{"compound": "La2O3", "space_group": "#191", "system": "point defect N_O, 1 out of 18", "method": "PBE0", "remark": "doubtful", "theoretical largest spacing between adjacent energy levels near the Fermi level [eV]": 3.138, "experiment": "undoped La2O3 (P-3m1): band gap 6.0 eV (approximate)"}
{"compound": "Ge7Si5", "space_group": "#8", "method": "GFN1-xTB (tight binding)", "G_VRH [GPa]": 37.35, "Young's modulus (Voigt–Reuss–Hill average) [GPa]": 96.25, "νH": 0.288, "theoretical Vickers hardness (Hv, empirical model) [GPa]": 5.640}
{"compound": "1T-HfSe2", "space_group": "#164", "system": "sheet, 4L", "method": "DFT-LDA", "EA [eV]": 5.4}
{"compound": "Al4CuTi", "space_group": "#65", "system": "point defect Fe_Cu, 1 out of 4", "method": "r2SCAN meta-GGA", "electronic density of states near the Fermi level (within about 0.4 eV) [states/eV per atom]": 0.431}
{"compound": "Nb2Mo2S5Se3", "space_group": "P3m1", "system": "Sb substituting for Se (site 3 of 3), 11.1% Sb", "method": "PBE+D3(BJ)", "lattice constant a [Å]": 3.239, "lattice parameter c [Å]": 24.91, "average of the 3 shortest interatomic distances from the doping site [Å]": 2.952, "volumetric strain based on volume per atom [%]": 0.167}
{"compound": "MoWSe2Te2", "space_group": "#6", "system": "sheet, 2L", "method": "PBE0@PBE", "theoretical bandgap energy [eV]": 2.2}
{"compound": "SnSi2C3", "space_group": "#44", "system": "sheet, 2L", "method": "DFT-LDA", "remark": "doubtful", "cleavage energy Ecl [J/m²]": 0.2}
{"compound": "rock-salt PbTe", "system": "(110) slab, 13.7 Å thick film", "method": "r2SCAN+rVV10", "ionization potential [eV]": 4.9, "experiment": "PbTe (Fm-3m): ionisation energy 5 eV (photoemission threshold)"}
{"compound": "SnGeSi2O8", "space_group": "#65", "system": "neutral point defect V_O (next to 1 O, 2 Si and 1 Sn), 24-atom supercell, referenced to the pure elements", "method": "PW91", "formation energy E_f [eV]": 3.6}
{"compound": "ordered SnAs0.75P0.25", "space_group": "#221", "method": "PBE+D3(BJ)", "electronic density of states near the Fermi level (within about 0.4 eV) [states/eV per atom]": 0.347, "energy of mixing ΔE_mix (reference states: SnP and SnAs, both in space group Fm-3m) [meV atom⁻¹]": 11.12, "G_VRH [GPa]": 40.06, "Young's modulus (Voigt–Reuss–Hill average) [GPa]": 101.4, "highest Gamma-point phonon wavenumber of the calculated cell [cm^-1]": 177.7, "νH": 0.266}
{"compound": "TaSiC2", "space_group": "P63mc", "system": "(11-20) surface, 6.4 Å film", "method": "MACE-MPA-0 (machine-learned potential)", "γ_surf [J/m²]": 1.7}
{"compound": "PdPtGeSi", "space_group": "#26", "system": "neutral point defect V_Ge, 32-atom supercell, referenced to the pure elements", "method": "r2SCAN meta-GGA", "formation energy E_f [eV]": 0.7}